Computed values

Task: estimate the PBEsol result for a helium interstitial (He_i) in CeTaC2 (Pnma, No. 62).
Answer: binding energy of one added He atom -2.24 eV, volume that one added He atom takes up 5.3 Å³ and change of the cell's net moment with one He atom added 0.00 μB

Q: What does PySCF (B3LYP, small basis) give for MeSiH2(NMe2) at a temperature of 300 °C?
A: The saddle energy on oxide is 0.39 eV, the reaction energy on oxide is -0.61 eV, the log10 of the selectivity for oxide is 7.61 and the log10 of the exposure that coats the hole, in Pa·s is 5.47.

Task: estimate the r2SCAN result for Rh7B3 (P6_3mc, No. 186).
Answer: bulk modulus 258 GPa

Q: What does PET-MAD (on structures that it relaxed, not DFT) give for ErYRh2(110) surface (Fm-3m, No. 225)?
A: The barrier to splitting gaseous N2 by a learned potential, which relaxed the structures is 0.53 eV and the barrier to splitting adsorbed N2 by a learned potential, which relaxed the structures is 1.16 eV.

Task: estimate the r2SCAN result for EuNi2Sb2 (I4/mmm).
Answer: theoretical band gap 0.00 eV

Task: estimate the r2SCAN+rVV10 result for Gd2Sb (I4/mmm, No. 139).
Answer: largest atomic moment 7.62 μB, magnetisation 2.17 T, size of the spin polarisation at Fermi level 9 % and lead of parallel spins over the best other order 65 meV per magnetic atom

Q: What does r2SCAN give for RaAl2Ge2(103) surface (I4/mmm, No. 139)?
A: The work function is 3.48 eV.

Q: What does PBEsol give for Co4Zn5Ge3 (P4mm, No. 99)?
A: The volume is 13.5 Å³ per atom.